{"formula": "PtCu3Zn4", "sg": "I4/mmm", "xc": "PBEsol, at 300 K with vibrations", "volume at 300 K with vibrations by PBEsol [Å³ per atom]": 12.98}